{"compound": "a-InGaZnO (In:Ga:Zn = 1:3:6)", "system": "Zn atom (neighbours O at 1.88, 1.88 and 1.90 Å; nearest metal Zn at 2.80 Å; 1.69 Å from the defect) at an O vacancy holding one H (charge 0; as H on metal; the missing O was bonded to 1 Ga and 3 Zn; nearest metals Zn at 1.6 Å, Zn at 1.7 Å, Zn at 1.8 Å, Zn at 3.5 Å and Zn at 3.5 Å)", "method": "LAK on r2SCAN geometries", "remark": "a learned potential made the glass; this form is never the stable one in HSE06", "s-like net spin within the atom's PAW radius [electrons]": -0.005, "l = 1 projected spin population in the atom's PAW augmentation sphere [electrons]": 0.005, "spin-up minus spin-down d occupation in the atom's PAW sphere [electrons]": 0.016}
{"compound": "cubic BAs", "space_group": "F-43m", "system": "Ga on B's site, neutral, 1e20 defects/cm³", "method": "HSE06 (partly with r2SCAN force constants) + T-matrix and Boltzmann transport", "remark": "the same calculation in r2SCAN missed its lab check", "drop in κ_lat at room temperature [%]": 89, "additional thermal resistivity at room temperature [m K/kW]": 4.8}
{"compound": "bare Ru(0001) following oxygen adsorption, 15.9 × 10¹⁴ cm⁻² O added", "system": "reaction H2O(g) → O(surface) + H2(g), 0.76 nm² surface cell", "method": "rev-vdW-DF2//r2SCAN+rVV10", "remark": "r2SCAN+rVV10 missed its lab check", "average ΔE of reaction over the coverage range from zero to the present coverage [eV]": 0.10}
{"compound": "a-InGaZnO (In:Ga:Zn = 1:1:2)", "system": "O atom (bonded to 3 In and 1 Zn at 2.05 to 2.51 Å), undefected host, quenched structure no. 1", "method": "DFT (r2SCAN)", "remark": "such values missed their lab check; a learned potential made the glass", "¹⁷O QCC (C_Q) [MHz]": 3.32, "η (EFG)": 0.54}
{"compound": "Ni adatom on a free-standing 1H-MoSe2 monolayer containing a single top-layer Se vacancy", "method": "rev-vdW-DF2 on r2SCAN+rVV10 geometries", "remark": "not checked against measurements", "permeation barrier through the sheet from the upper side, relative to the adsorption site where the atom lands [eV]": 2.64, "E_a for penetration of the sheet from below, from the landing site [eV]": 1.15}
{"compound": "amorphous In-Ga-Zn oxide (In:Ga:Zn = 2:1:1)", "system": "In atom (bonded to 6 O; 2.69 Å from the defect) at an O vacancy (charge 0; the missing O was bonded to 2 In and 1 Ga; nearest metals In at 1.6 Å, In at 1.8 Å, In at 2.7 Å, Ga at 2.8 Å and Ga at 3.4 Å)", "method": "HSE06 on r2SCAN geometries", "remark": "such values missed their lab check, which had only other elements; a learned potential made the glass", "¹¹⁵In C_Q [MHz]": -138}
{"compound": "Au adatom on freestanding 1L b-Sb (buckled antimonene)", "method": "rev-vdW-DF2", "remark": "depends on the cell's size; not checked against measurements", "defect formation energy in the neutral charge state, with the Au chemical potential set by fcc Au [eV]": 1.37}
{"compound": "H interstitial near the Si(001) interface with Si2N2O", "system": "distance to interface 2 = 4.3 Å, in a-Si2N2O, CN(N) = 1 at q = +1, CN(Si) = 2 at q = -1", "method": "DFT (r2SCAN)", "remark": "one site in one model; one charge is only metastable; its depth differs with its charge; the same calculation in HSE06 missed its lab check", "thermodynamic transition level ε(+1/-1) relative to the Si valence band maximum [eV]": 0.89}
{"compound": "bulk α-PbO2-type (Pbcn) TiO2", "method": "r2SCAN on r2SCAN+rVV10 geometries", "remark": "not checked against measurements; these methods wrongly put other TiO2 phases below rutile", "energy relative to bulk rutile (P42/mnm) [meV per cation]": -19.5}
{"compound": "AlN (wurtzite), Lu content 16.7% of cation sites", "system": "(0001) film, ε_xx = ε_yy = +3%, single SQS cell (Al40Lu8N48)", "method": "DFT (LDA)", "remark": "the same calculation in r2SCAN+rVV10 missed its lab check", "thickness coupling coefficient kt² [%]": 25.6}
{"compound": "pristine β-Si3N4(0001)", "system": "etch step *NH2 + *NH → *N + NH3(g) (NH3 forming from NH2 and a neighbouring NH; once the site has reacted with 3 HF), 1.50 nm² surface cell", "method": "transition-state theory on HSE06-D3(BJ)//r2SCAN+rVV10", "remark": "not checked against measurements; the initial surface may have a lower form; the products lie above the transition state; the surface is metastable, as it has a lower form", "log10(k/s⁻¹) for barrier crossing at 25 °C": -1.4, "log10(k/s⁻¹) for barrier crossing at 250 °C": 4.9, "log10(k/s⁻¹) for barrier crossing at 600 °C": 8.4}
{"compound": "OH/H2O-terminated GaN(0001) (3:1, one ligand on every top Ga) after HCl adsorption at 3.8 nm⁻²", "system": "1.05 nm² surface cell", "method": "r2SCAN+rVV10", "remark": "a rebuilt layer, which a real surface needn't reach; the polar slab has an unscreened field; the starting surface has a lower form", "initial mean Bader charge of surface Ga later bonded to 1 added Cl [e]": 1.74, "final-state mean Bader charge of surface gallium bonded to 1 added Cl [e]": 1.67, "mean interatomic distance, prior to modification, along the Ga–N back bonds that stay intact, for surface Ga binding 1 added Cl [Å]": 1.948, "mean Ga–N back-bond length after modification, intact back bonds of surface Ga bonded to 1 added Cl [Å]": 1.938}
{"compound": "monoclinic HfO2", "space_group": "P2_1/c, monoclinic", "system": "Ca_Hf, spin state with total moment 1 μB for defect charge -1 and 0 μB for defect charge -2", "method": "HISS", "remark": "one charge is never the lowest (negative U); from an extrapolated curve; such barriers missed their lab check, and real ones can be far lower", "ΔE_b for e⁻ capture (Marcus), initial charge state -1 [eV]": 2.30}
{"compound": "gas-phase dissociative electron attachment e⁻ + Ru(dmbd)(CO)3 → Ru(CO)3⁻ + dmbd", "system": "dmbd: 2,3-dimethylbutadiene", "method": "ωB97M-V//ωB97X-D3(BJ)", "remark": "not checked against measurements", "thermochemical threshold at 0 K [eV]": 1.29}
{"compound": "reaction SiBr* → Br* + Si* on Si-terminated hexagonal MoSi2(10-11)", "method": "r2SCAN+rVV10//rev-vdW-DF2", "remark": "not checked against measurements; the surface itself rearranges", "energy of reaction with all species adsorbed separately [eV]": -0.39}
{"compound": "dissociative electron ionisation of an isolated SnClI molecule giving neutral SnI, Cl⁺ and 2 outgoing electrons", "method": "ωB97M-V//ωB97X-D3(BJ)", "remark": "not checked against measurements", "thermochemical threshold at 0 K [eV]": 16.79}
{"compound": "m-ZrO2", "system": "Zr_i, charge -1, spin 1/2, about C1 symmetry, nucleus: Zr with 7 O at 2.10 to 2.36 Å and 1 Zr at 2.63 Å, 5.11 Å from the atom with the most spin", "method": "hybrid DFT (HSE06)", "remark": "hardly checked against measurements for such a metal; the orbital term is left out, and may be large; the isotropic part lacks core polarization", "b(⁹¹Zr) (axial hf coupling, A∥ = a + 2b) [MHz]": -6.37}
{"compound": "LiRhAl2", "space_group": "Fm-3m", "method": "hybrid DFT (HSE06)", "remark": "not checked against measurements", "specific Sharvin conductance, (001) plane [×10¹⁵ S/m²]": 0.902, "specific Sharvin conductance, (110) plane [×10¹⁵ S/m²]": 0.887, "specific Sharvin conductance, (111) plane [×10¹⁵ S/m²]": 0.906, "⟨G/A⟩ in the ballistic limit, averaged over all plane normals [×10¹⁵ S/m²]": 0.900}
{"compound": "reaction Pt(OAc)2⁺(g) → Pt(OAc)⁺(g) + OAc(g)", "method": "ωB97M-V//ωB97X-D3(BJ)", "remark": "not checked against measurements", "energy of dissociation at 0 K [eV]": 4.03}
{"compound": "(101)-oriented α-cristobalite SiO2 with a single-silanol surface concentration of 4.9 × 10¹⁴ cm⁻²", "system": "surface O atom (bonded to Si, and to B of the adsorbate; 0.3 Å below the adsorbate-free surface's top heavy atom) beside the adsorbed product of the step O-BCl2* + NH3 → O-BCl(NH2)* + HCl (earlier: BCl3 binds at O-H and loses Cl as HCl), adsorbate coverage of 0.61 per nm²", "method": "r2SCAN+rVV10", "remark": "the product may have lower forms", "length of the O–Si bond [Å]": 1.61, "length of the O-B bond to the adsorbed species [Å]": 1.34}
{"compound": "gas-phase reaction SiH2Br2 → SiH2Br + Br", "method": "r2SCAN+rVV10//PBE0-D3(BJ)", "remark": "not checked against measurements", "molar reaction enthalpy at 298 K [kJ mol⁻¹]": 376.3}
{"compound": "Al(CH3) on Al/Sc-terminated Al3Sc(111)", "method": "rev-vdW-DF2", "shortest Al_ads–Al_surf distance [Å]": 2.59, "aluminum–carbon bond length in the adsorbate [Å]": 1.97, "carbon–hydrogen bond length in the adsorbate [Å]": 1.10}
{"compound": "CsCl-structured RhAl(110) with 1 Ta adatom/cell", "system": "surface area per cell: 100 Å²", "method": "DFT (r2SCAN)", "d(Al–Ta), mean over bonds between added atoms and substrate [Å]": 2.79, "d(Rh–Ta), mean over bonds between added atoms and substrate [Å]": 2.34}
{"compound": "YAG (Y3Al5O12)", "system": "B_i", "method": "hybrid DFT (HSE06)", "shortest B–O bond length, q = +3 [Å]": 1.46, "shortest B–O bond length, q = +1 [Å]": 1.36, "shortest B–O bond length, q = 0 [Å]": 1.40, "shortest B–O bond length, q = -1 [Å]": 1.35}